Computed values

At the r²SCAN + one-dimensional multiphonon theory with HSE06 coupling level, a Tc_Zr center in baddeleyite (zirconium(IV) oxide) (net spin 3 μB at charge 0 and 2 μB at charge -1) (remark: from an extrapolated curve; such values missed their lab check badly, and real capture can be far faster) shows an electron capture cross section by direct multiphonon emission at room temperature for the defect in charge state 0 of 4.2e-15 cm².

At the ωB97M-V//ωB97X-D3(BJ) level, the gas-phase reaction SiCl(OH)3 + H2O → Si(OH)4 + HCl shows a κ_Eckart (highest TS, 100 °C) of 1, a κ_Eckart (highest TS, 200 °C) of 1, a κ_Eckart (highest TS, 300 °C) of 1 and a κ_Eckart (highest TS, 400 °C) of 1.

According to r²SCAN+rVV10 on r²SCAN geometries, an extra Ni atom in amorphous As2Se3 (charge 0, mean over cells) (remark: not checked against measurements; a learned potential made the glass; the guest binds to a flaw of the glass in some cells) has a migration barrier over 10 Å from the lowest-energy site of 1.34 eV.

According to r²SCAN on HSE06 geometries, Ga on Hf's site next to Sc on Hf's site in HfZrO4 (Pc) (polar orthorhombic phase, Hf and Zr in alternate (001) planes, charge -1, spin 1/2, about C1 symmetry, nucleus: Sc with 7 O at 2.05 to 2.41 Å, part of the defect, 2.41 Å from the atom with the most spin) (remark: transition-metal guests' couplings missed their lab check; this charge is never the stable one) has a scandium-45 isotropic hyperfine constant of -9.70 MHz and a ⁴⁵Sc dipolar hyperfine coupling constant T (A∥ = a_iso + 2T) of 0.72 MHz.